First-principles data

formula  symmetry  system  method  remark  result
InGaZnO4 in the amorphous state  -  O atom (bonded to 1 In and 2 Ga; 3.04 Å from the defect) at interstitial H (charge -1; as H on metal; nearest metals Ga at 1.9 Å, In at 1.9 Å, Ga at 3.2 Å, Ga at 3.2 Å and Ga at 3.4 Å)  LAK on r²SCAN geometries  such values missed their lab check; a learned potential made the glass; usually not the lowest form at this charge; includes a lasting rearrangement of the glass; the sign means little, as η is near 1  quadrupole coupling C_Q of ¹⁷O -3.31 MHz
LiLaBi2  #129  relaxed using the r2SCAN functional  LAK  without dispersion, so weakly bound layers or chains may lie too far apart  mean Fermi velocity 9.46 ×10⁵ m/s